Computed values

compound  symmetry  method  N(E) within ~0.2 eV of EF [states/eV per atom]
Co2BaSbAs  I4mm, tetragonal  PBEsol+SOC  0.917